DFT results

Task: estimate the LAK on r²SCAN geometries result for MgZnO2 (Pmc21) with Mo on 6.25% of the Mg sites (1.3×10²¹ cm⁻³) (ordered alloy, periodic array of neutral dopants, at the undoped r2SCAN lattice, site symmetry 1, no spin-orbit coupling) (remark: not checked against measurements; another form is close in energy, and other methods may prefer it).
Answer: calculated mean energy of the second-lowest majority-spin impurity band in the gap above the valence band edge 2.73 eV, calculated lower edge of the second-lowest majority-spin in-gap impurity band relative to the valence band maximum 2.62 eV, calculated E_max of the second-lowest majority-spin gap-state band above the VB edge 2.75 eV, band filling of the second-lowest majority-channel impurity band inside the gap 100 %, second-lowest majority-spin in-gap impurity-band weight on Mo 69 % and contribution of the neighbors of Mo to the second-lowest majority-spin impurity band in the gap 22 %

Task: estimate the LAK on r²SCAN geometries result for Si_N-doped cubic BN (F-43m) at 3.12% N-site occupancy (2.7×10^21 cm^-3) (periodic doping, neutral charge state, lattice vectors held at pristine r2SCAN values, 3m symmetry at the dopant, SOC off) (remark: not checked against measurements; another form is close in energy, and other methods may prefer it).
Answer: calculated mean energy of the second-lowest majority-spin impurity band in the gap above the valence band edge 1.84 eV, calculated lower edge of the second-lowest majority-spin in-gap impurity band relative to the valence band maximum 1.66 eV, calculated E_max of the second-lowest majority-spin gap-state band above the VB edge 2.07 eV, band filling of the second-lowest majority-channel impurity band inside the gap 100 %, second-lowest majority-spin in-gap impurity-band weight on Si 26 % and contribution of the neighbors of Si to the second-lowest majority-spin impurity band in the gap 31 %